Calculated properties

Experiment gives Fe (Im-3m) a bulk modulus of 168.3 GPa (bcc).
Q: What does PBE give for bcc iron?
A: The compression modulus is 185 GPa.

Task: estimate the MACE-MPA-0 (machine-learned potential) result for Sn3S2Se (P-3m1).
Answer: arithmetic mean of the Voigt and Reuss shear moduli 20.09 GPa, Hill Young's modulus E_H 53.52 GPa, elastic constant C11 78.37 GPa, elastic constant C12 34.99 GPa, elastic constant C13 45.69 GPa and elastic constant C33 69.37 GPa

Q: What does PBEsol give for Pb6S5Te (P3m1)?
A: The average volume per atom is 33.2 Å³ per atom.

Experimentally, RuS2 (Pa-3) at ambient pressure has a smallest direct gap of 1.85 eV.
Q: What does GW (G₀W₀@PBEsol) give for laurite (ruthenium disulphide) (under 9 GPa)?
A: The theoretical minimum direct band gap is 0.918 eV.